ordered SrTe0.75Se0.25 (#221); PBE; energy of formation -1.83 eV per atom
CuAsSe2 (P-4m2); PET-OMat-S (machine-learned potential); energy of formation -0.02 eV per atom [experiment: CuAsSe2 (phase not stated): formation enthalpy = -73.8 kJ/mol (298 K, EMF)]
Au5In3S4 (#12); PBE; energy of formation -0.08 eV per atom
Cd5Ge3H (#140); PET-OMAD-S (machine-learned potential); energy of formation 0.22 eV per atom
LaSr (#221); LDA; energy of formation 0.25 eV per atom
Cs2ClBr (P4mm); PBE; energy of formation -1.91 eV per atom
Pt3As2Se2 (#199); PBE; energy of formation -0.15 eV per atom
Ag4CsSe3 (#123); LDA; energy of formation -0.30 eV per atom
Rh3Se8 (#148); PBEsol; energy of formation -0.44 eV per atom
HfTaC2 (#123); MACE-MPA-0 (machine-learned potential); energy of formation -0.87 eV per atom
FeMgKF6 (#74); PBE+U; energy of formation -3.18 eV per atom
3C-barium ruthenate; PBEsol (remark: doubtful); energy of formation -1.85 eV per atom